Simulation summary

iron gallium silicide (Fe3GaSi2) [P6/mmm, No. 191] by optPBE-vdW → mean density of states in a window of roughly ±0.4 eV centred on EF 0.632 states/eV per atom, spin polarization ratio near the Fermi energy -55.53 %, largest atomic spin magnetic moment 1.406 Bohr magnetons
CoAsS [Pmn21] by r2SCAN → mean density of states in a window of roughly ±0.4 eV centred on EF 0.082 states/eV per atom
intermetallic Ti6CuZn [P4/mmm, No. 123], neutral antisite titanium on the copper sublattice, 32-atom cell by MS0 → mean density of states in a window of roughly ±0.4 eV centred on EF 1.221 states/eV per atom
hafnium carbide (Hf2C) [P-3m1, No. 164] by r2SCAN → mean density of states in a window of roughly ±0.4 eV centred on EF 0.635 states/eV per atom, shear modulus (VRH average) 66.06 GPa, E_VRH 172.5 GPa, elastic tensor component C11 342.8 GPa, elastic tensor component C12 69.02 GPa, elastic tensor component C13 55.64 GPa